| compound | space group | case | method | remark | result |
|---|---|---|---|---|---|
| o-HfO2 | Pca2_1 | Hf-site Sr next to O-site C, charge +1, at a 3-fold site of O, C1 symmetry, local vibrational mode: the 2nd highest of 2, an asymmetric O-C-O stretch | r²SCAN | its lab check passed, but had no case like this | harmonic isotopic shift Δν relative to ¹²C on ¹³C labeling of the defect's C atom -24.7 cm^-1; harmonic isotopic shift on replacing ¹⁶O with ¹⁸O at a site 1.42 Å from the defect's C -14.0 cm^-1 |
| wurtzite GaN | P6_3mc | native N interstitial next to Ga-site Al, charge +3, C3v symmetry, local vibrational mode: the highest of 6, mainly a stretch of N-N | r²SCAN | - | isotopic shift in harmonic frequency on replacing the defect's ¹⁴N with ¹⁵N -36.8 cm^-1; change in harmonic vibrational wavenumber when one ¹⁴N lying 1.12 Å from the defect's nitrogen is replaced by ¹⁵N -34.9 cm^-1 |
| zinc-blende InP | - | P antisite on the In site next to P-site O, charge +3, C3v symmetry, local vibrational mode: the highest of 5 found about its light atoms, mainly a stretch of P-O | r²SCAN | - | harmonic wavenumber shift Δν on substituting ¹⁸O for ¹⁶O at the defect's oxygen site -39.3 cm^-1 |
| wurtzite AlN | P63mc | vacancy of Al next to interstitial H, charge -1, C1 but nearly Cs symmetry, local vibrational mode: the 2nd highest of 3, a bend or wag of H across its bond to N | r²SCAN | - | harmonic ¹⁴N → ¹⁵N isotope shift for an N atom 1.03 Å from the defect H atom -2.6 cm^-1 |